Computed values

DFT (PBEsol) run on MgCe₂Ni₂ (P4/mbm), (100) face, 11.2 Å thick film finished: vacuum work function = 2.8 eV
r2SCAN+D3(BJ)-ATM run on Sr₅O₄ (I4/m), (101) face, 8.8 Å thick film finished: vacuum work function = 2.8 eV
DFT (r2SCAN) run on HfPt₈ (I4/mmm), (100) face, 4.2 Å thick film finished: vacuum work function = 5.3 eV
DFT (PBEsol) run on Ba₂La₄As₃N₂ (I4/mmm), (101) face, 14.3 Å thick film finished: vacuum work function = 1.9 eV
DFT (r2SCAN) run on RuPt4Pd3 (I4/mmm), (100) surface, 3.9 Å film finished: vacuum work function = 5.4 eV
DFT (PBEsol) run on MoPd₂Si₃ (Pmc2₁), (010) face, 18.3 Å thick film finished: vacuum work function = 4.2 eV
AM05 run on Ag₅Cu₂ (R3̄m), (112̄0) face, 5.6 Å thick film finished: vacuum work function = 4.0 eV
hybrid DFT (HSE06) run on Sc2CuS (Cmcm), (001) surface, 11.2 Å film finished: vacuum work function = 3.2 eV
PBEsol+U run on Ni₄ZnO₅, slab cut parallel to the (001) plane, approximately 7 Å thick, {110} in cubic notation, with cobalt replacing the outermost nickel (remark: doubtful) finished: vacuum work function = 4.4 eV
DFT (PBEsol) run on La4CoCl5 (C2/m), (100) surface, 16.0 Å film finished: vacuum work function = 2.5 eV
DFT (PBEsol) run on WMoGe₄ (Cmmm), (010) face, 8.2 Å thick film finished: vacuum work function = 4.4 eV
DFT (r2SCAN) run on paramontroseite vanadium dioxide (Pnma), (100) face, 18.5 Å thick film finished: vacuum work function = 6.0 eV [experimental value: VO2 (P21/c): work function 4.81 eV]
hybrid DFT (HSE06) run on Y₃CuZn₂ (P4/mmm), (110) face, 9.8 Å thick film finished: vacuum work function = 3.4 eV
DFT (PBEsol) run on ZrRuPdGa (I4̄m2), (100) face, 6.3 Å thick film finished: vacuum work function = 4.1 eV
hybrid DFT (HSE06) run on Zr2Ti4MoN7 (C2/m), (001) surface, 13.5 Å film finished: vacuum work function = 2.1 eV
DFT (r2SCAN) run on AuCoS₂ (R3̄m), (101̄0) face, 9.6 Å thick film finished: vacuum work function = 5.4 eV
MS-PBEl run on RuPt2Al4 (R-3m), (10-11) surface, 10.8 Å film finished: vacuum work function = 4.4 eV
DFT (PBEsol) run on MgTiAu₄, slab cut parallel to the (010) plane, ~9 Å slab cut parallel to {001} of the tetragonal parent structure, with Cu occupying the outermost Au sites finished: vacuum work function = 4.6 eV
DFT (r2SCAN) run on PdZn₅ (P6̄2m), (101̄0) face, 8.2 Å thick film finished: vacuum work function = 3.9 eV
HISS run on MgPd₅Ag₄ (P4/mmm), (110) face, 4.5 Å thick film finished: vacuum work function = 4.6 eV
HSEsol run on Ag6InAl (R-3), (11-20) surface, 11.5 Å film finished: vacuum work function = 4.2 eV
DFT (r2SCAN) run on Y5RhPd4 (P4/mmm), (110) surface, 9.8 Å film finished: vacuum work function = 3.3 eV
HSEsol run on Sc4PdNi2Zn (R-3m), (10-10) surface, 6.5 Å film finished: vacuum work function = 3.4 eV
optB88-vdW run on Nb3Ge2 (P4/mbm), (100) surface, 6.8 Å film finished: vacuum work function = 4.5 eV
hybrid DFT (HSE06) run on SnTe₃ (P4/nmm), (100) face, 11.0 Å thick film (remark: doubtful) finished: vacuum work function = 4.5 eV
DFT (r2SCAN) run on Ba₂MgAu, slab cut parallel to the (110) plane, thickness ≈ 8 Å, indices referred to the ordered cell, Ag substituted for the outermost Au finished: vacuum work function = 2.4 eV
DFT (r2SCAN) run on Zr₂PtSi₂Ge, slab cut parallel to the (100) plane, film thickness ~8 Å, plane indexed on the ordered lattice finished: vacuum work function = 4.2 eV
HISS run on MnCo₄Al₅ (P4/mmm), (110) face, 4.0 Å thick film (remark: doubtful) finished: vacuum work function = 4.3 eV
DFT (r2SCAN) run on SrMgPdAg (R3m), (112̄0) face, 11.5 Å thick film finished: vacuum work function = 3.3 eV
WC run on Cu₂STe (I4̄2d), (110) face, 7.7 Å thick film finished: vacuum work function = 5.3 eV
DFT-LDA run on Mo₂CoNi (I4/mmm), (100) face, 5.5 Å thick film finished: vacuum work function = 4.6 eV
hybrid DFT (HSE06) run on Ti₃Cu₄Si₂ (P6̄2m), (101̄0) face, 5.2 Å thick film finished: vacuum work function = 3.6 eV